Calculated properties

Crystal & Symmetry & System & Functional & Remark & A$_{iso}$(⁶⁹Ga) [MHz] & ⁶⁹Ga anisotropic hyperfine parameter b (A∥ = a + 2b) [MHz] \\
\hline
wurtzite GaN & P63mc & O on N's site next to a vacancy of Ga, charge 0, spin 1, about Cs symmetry, nucleus: Ga with 4 N at 1.87 to 1.99 Å, 3.3 Å from the atom with the most spin, mean of 2 alike & r2SCAN on HSE06 geometries & the ground state is unsure; the isotropic part lacks core polarization; in a test radical the isotropic part was over 25% off the all-electron value & -16.2 & -0.35 \\